Simulation summary

DFT-r2SCAN predicts that Cl_i in amorphous In₂O₃ (averaged over sites) (remark: a learned potential made the glass; not checked against measurements; a lower hop is often missed; one hop doesn't show how mobile it is) has a lowest single-hop barrier (charge -1, Cl moves to another place) of 1.72 eV.